DFT results

Formula & Symmetry & System & Method & Result \\
\hline
Eu3SnSeTe3 & R3m, #160 & - & mTASK & N(E) within ~0.2 eV of EF 0.508 states/eV per atom; spin polarisation in the vicinity of the Fermi level 100 %; largest local spin magnetic moment μ_spin 6.796 μ_B \\
MgZn2 & C2/c & +0.5% biaxial strain in the (001) plane & WC & N(E) within ~0.2 eV of EF 0.241 states/eV per atom \\
Hf5Al & P-62m, #189 & - & HSE06 hybrid DFT & N(E) within ~0.2 eV of EF 0.451 states/eV per atom \\
Zr3AlN & Cmcm, #63 & [001] axis strained uniaxially by +1.5% & DFT-LDA & N(E) within ~0.2 eV of EF 0.641 states/eV per atom \\